Compound	Space group	System	Theory	Result	observed
tetragonal V$_5$Mn$_4$Os	P4/mmm	no spin	r²SCAN	density 9.17 g/cm^3; cohesive energy 4.63 eV per atom; total DOS at the Fermi energy 0.412 per eV per atom	-
rhombohedral Mg$_3$Pd$_4$In$_2$	R-3m	-	r2SCAN+rVV10	density 7.72 g/cm^3; decomposition energy (negative if stable) -3 meV per atom; cohesive energy 3.82 eV per atom; total DOS at the Fermi energy 0.25 per eV per atom	-
tetragonal Ti$_3$MoIr	I4mm	-	r²SCAN	density 9.26 g/cm^3; decomposition energy (negative if stable) 84 meV per atom; cohesive energy 5.84 eV per atom; total DOS at the Fermi energy 1.09 per eV per atom	-
cubic V$_6$NiSi	Pm-3	-	r²SCAN	density 6.44 g/cm^3; decomposition energy (negative if stable) 26 meV per atom; cohesive energy 4.98 eV per atom; total DOS at the Fermi energy 1.12 per eV per atom	-
trigonal BaMg$_2$Sb$_2$	P-3m1	-	r2SCAN+rVV10	density 4.44 g/cm^3; decomposition energy (negative if stable) -112 meV per atom; cohesive energy 3.24 eV per atom	density = 4.47 g/cm³ (Al2CaSi2 type, X-ray density)
wurtz-stannite Li$_2$CdGeO$_4$	-	-	r2SCAN+rVV10	density 4.77 g/cm^3; decomposition energy (negative if stable) -2 meV per atom; cohesive energy 4.47 eV per atom	-
tetragonal ordered Mg$_{0.25}$Zn$_{0.75}$Te	P-4m2	-	r2SCAN+rVV10	density 5.16 g/cm^3; decomposition energy (negative if stable) 12 meV per atom; cohesive energy 2.76 eV per atom	-
Mg3RuO6	R-3	-	r²SCAN	density 4.20 g/cm^3; decomposition energy (negative if stable) 59 meV per atom; cohesive energy 4.96 eV per atom; total DOS at the Fermi energy 0.31 per eV per atom	-
Gd3TaO7	Cmcm	-	r²SCAN	density 8.53 g/cm^3; decomposition energy (negative if stable) 14 meV per atom; cohesive energy 7.25 eV per atom	-
CaNiBN	P4/nmm	-	PBEsol	density 4.48 g/cm^3; decomposition energy (negative if stable) -83 meV per atom; total DOS at the Fermi energy 0.13 per eV per atom	density = 4.309 g/cm³ (tetragonal, from X-ray cell)
monoclinic Ge$_2$AsTe$_6$	C2/c	-	r²SCAN	density 6.18 g/cm^3; decomposition energy (negative if stable) 119 meV per atom; cohesive energy 2.61 eV per atom; total DOS at the Fermi energy 0.47 per eV per atom	-
KBaTa2O6	Fm-3m	-	r2SCAN+rVV10	density 8.04 g/cm^3; decomposition energy (negative if stable) -1 meV per atom; cohesive energy 6.83 eV per atom; total DOS at the Fermi energy 0.17 per eV per atom	-
orthorhombic Na$_2$BaHgSb$_2$	Pmc2$_1$	-	r2SCAN+rVV10	density 5.64 g/cm^3; decomposition energy (negative if stable) -10 meV per atom; cohesive energy 2.52 eV per atom	-
Cu2HgS2SnTe2	#5	-	r2SCAN+rVV10	density 6.33 g/cm^3; decomposition energy (negative if stable) 53 meV per atom; cohesive energy 3.21 eV per atom	-
tetragonal LaZrPt	P4/nmm	-	r²SCAN	density 9.08 g/cm^3; decomposition energy (negative if stable) -38 meV per atom; cohesive energy 6.00 eV per atom; total DOS at the Fermi energy 0.78 per eV per atom	-
monoclinic SrZr$_5$O$_{11}$	P2$_1$/c	-	r²SCAN	density 4.80 g/cm^3; decomposition energy (negative if stable) 104 meV per atom; cohesive energy 7.22 eV per atom	-
trigonal ordered Bi$_2$Hg$_{0.25}$Cd$_{1.75}$Se$_5$	P3m1	no spin	r2SCAN+rVV10	density 7.47 g/cm^3; cohesive energy 2.87 eV per atom	-
orthorhombic Ag$_7$CdCr$_8$Hf$_8$S$_{32}$	Fmm2	-	r²SCAN	density 5.41 g/cm^3; decomposition energy (negative if stable) 21 meV per atom; cohesive energy 4.67 eV per atom; total DOS at the Fermi energy 0.21 per eV per atom	-
EuPd3B	Pm-3m	-	r²SCAN	density 9.81 g/cm^3; decomposition energy (negative if stable) 134 meV per atom; cohesive energy 4.65 eV per atom; total DOS at the Fermi energy 1.06 per eV per atom	-
trigonal Sc$_2$V$_4$O$_9$	P-3c1	-	r²SCAN	density 4.58 g/cm^3; decomposition energy (negative if stable) 42 meV per atom; cohesive energy 6.50 eV per atom	-
tetragonal Zr$_3$Ir$_5$Be$_2$	P4/mbm	-	r²SCAN	density 13.91 g/cm^3; decomposition energy (negative if stable) -144 meV per atom; cohesive energy 7.00 eV per atom; total DOS at the Fermi energy 0.25 per eV per atom	-
trigonal Ca$_7$Mg$_4$VO$_{12}$	P3m1	-	PBE0	density 3.61 g/cm^3; decomposition energy (negative if stable) 83 meV per atom	-
tetragonal Cu$_2$BeSiTe$_4$	I-42m	-	r2SCAN+rVV10	density 5.65 g/cm^3; decomposition energy (negative if stable) 33 meV per atom; cohesive energy 3.54 eV per atom	-
monoclinic BaBeSiO$_4$	Cm	-	r²SCAN	density 4.14 g/cm^3; decomposition energy (negative if stable) 8 meV per atom; cohesive energy 6.31 eV per atom	-
orthorhombic Al$_2$O$_3$	Pbcn	-	r²SCAN	density 4.07 g/cm^3; decomposition energy (negative if stable) 101 meV per atom; cohesive energy 6.35 eV per atom	Al2O3 (phase not stated): cohesive energy = 3076 kJ/mol (298.15 K, enthalpy of atomisation at 298 K); Al2O3 (sapphire, R-3c): density = 3.98 g/cm³ (293 K)
rhombohedral Mg$_2$P$_2$Se$_6$	R-3	-	vdW-DF-cx	density 4.12 g/cm^3; decomposition energy (negative if stable) -67 meV per atom	-
rhombohedral Nb$_4$Rh	R-3m	-	r²SCAN	density 9.24 g/cm^3; decomposition energy (negative if stable) 81 meV per atom; cohesive energy 6.39 eV per atom; total DOS at the Fermi energy 0.76 per eV per atom	-
monoclinic BaTeO$_4$	P2$_1$/c	-	r²SCAN	density 5.37 g/cm^3; decomposition energy (negative if stable) -45 meV per atom; cohesive energy 4.56 eV per atom	-
orthorhombic CoNiAs	Amm2	-	r²SCAN	density 8.73 g/cm^3; decomposition energy (negative if stable) 112 meV per atom; cohesive energy 4.19 eV per atom; total DOS at the Fermi energy 0.34 per eV per atom	-
Al2SeS2	Cc	-	r2SCAN+rVV10	density 2.92 g/cm^3; decomposition energy (negative if stable) 20 meV per atom; cohesive energy 4.42 eV per atom	-
monoclinic Pb$_{23}$Sn$_8$VTe$_{32}$	Cm	-	r2SCAN+rVV10	density 7.65 g/cm^3; decomposition energy (negative if stable) 15 meV per atom; cohesive energy 3.30 eV per atom	-
TiNb2C3	P-3m1	-	r²SCAN	density 6.85 g/cm^3; decomposition energy (negative if stable) 10 meV per atom; cohesive energy 7.50 eV per atom; total DOS at the Fermi energy 0.31 per eV per atom	-